[PBEsol] Ag2CuIn (space group P3m1), pressurized to 8 GPa (remark: doubtful): density of states N(E) averaged over approximately E_F ± 0.2 eV = 0.257 states/eV per atom, mean carrier speed at the Fermi energy = 10.77 10⁵ m/s
[HSE06] Ir3Fe3Cu2 (space group Cmmm), biaxially strained by -3.6% in the (001) plane: density of states N(E) averaged over approximately E_F ± 0.2 eV = 0.364 states/eV per atom, spin polarisation in the vicinity of the Fermi level = -19.96 %, largest on-site spin moment = 3.514 μ_B
[WC] InGeP (space group P63mc), (11-20) biaxial strain, ε_∥ = -4.5%, ε_⊥ = 0: density of states N(E) averaged over approximately E_F ± 0.2 eV = 0.409 states/eV per atom
[vdW-DF2] A15 V3Si (space group Pm-3n), +0.75% uniaxial strain along [111]: density of states N(E) averaged over approximately E_F ± 0.2 eV = 1.640 states/eV per atom, strain energy per atom = 0.218 meV per atom, tension-positive uniaxial stress = 0.976 GPa
[r²SCAN] Zr3Ga3Al2 (space group Pmmm), -0.75% biaxial strain in the (100) plane: density of states N(E) averaged over approximately E_F ± 0.2 eV = 0.456 states/eV per atom, strain energy per atom = 1.238 meV per atom, mean in-plane normal stress in the tension-positive convention = -1.425 GPa
[WC] Zr2NbCo2 (space group Immm): density of states N(E) averaged over approximately E_F ± 0.2 eV = 0.908 states/eV per atom
[BLYP] Pd2Sn3 (space group P63/mmc): density of states N(E) averaged over approximately E_F ± 0.2 eV = 0.353 states/eV per atom
[sX-LDA] ScTaNb (space group P3m1): density of states N(E) averaged over approximately E_F ± 0.2 eV = 1.012 states/eV per atom, mean carrier speed at the Fermi energy = 3.477 10⁵ m/s